[an independent-particle absorption spectrum (r²SCAN, shifted to HSE06's gap)] Ba5Nb2O10 (space group C2, #5), gap: HSE06, wavelength: 589, thickness: 500: calculated offset of the absorption edge above Eg = 0.29 eV, refractive index n (λ = 589 nm) = 2.11, Δn at 589 nm = 0.011
[an independent-particle absorption spectrum (r²SCAN+rVV10, shifted to HSE06's gap)] LiBiMgCl6 (space group R3), gap: HSE06, wavelength: 589, thickness: 500: calculated offset of the absorption edge above Eg = 0.03 eV, polarization anisotropy of the absorption onset = 0.33 eV, absorption coefficient at 589 nm = 0.00 per μm, theoretical maximum solar cell efficiency for a film 500 nm thick = 0.0 %, refractive index n (λ = 589 nm) = 1.98, Δn at 589 nm = 0.089